DFT results

Task: estimate the r2SCAN+rVV10 result for the reaction C=C + H2O → C(OH)-CH of one molecule with one C=C bond in hydrogenated amorphous carbon with 36 atomic percent hydrogen (simulated as C₉₆H₅₄) (at one 1.35 Å bond picked for a low transition state, with the attacked C bonded to 3 C, and the double bond's other C to 3 C at angles of 109° and 115° to the bond, at the transition state) (remark: the glass is a bond-switching model).
Answer: Bader effective charge of the C being attacked -0.06 e, Bader charge of the double bond's other C -0.05 e, Bader charge of the oxygen from the molecule -1.23 e and atoms-in-molecules (AIM) net charge of the transferred hydrogen 0.22 e